Q: What does HISS give for gallium on the silicon site near the interface of SiO2 on polar-face GaN (3.5 Å into the amorphous SiO2 from interface 1, the Ga face, (0001), of GaN against SiO2, at a site bonded to 4 O) (remark: one site in one model; the same calculation in HSE06 missed its lab check)?
A: The transition level above valence band of GaN (0/-1) is 0.90 eV.

Q: What does r2SCAN meta-GGA give for a V_N–H complex near the Si3N4/polar GaN interface (3.9 Å into the GaN from interface 1, the Ga face, (0001), of GaN against Si3N4) (remark: one site in one model; one charge is only metastable; the same calculation in HSE06 missed its lab check)?
A: The transition level above valence band of GaN (0/-1) is 3.06 eV.

Task: estimate the TASK result for Fe on Ga's site with added H near the interface of Al2O3 on GaN(0001) (3.4 Å into the GaN from interface 1, the Ga face, (0001), of GaN against Al2O3) (remark: one site in one model; the passivant doesn't stay bonded at the defect; its depth differs with its charge; not checked against measurements).
Answer: transition level above valence band of GaN (+1/0) 1.56 eV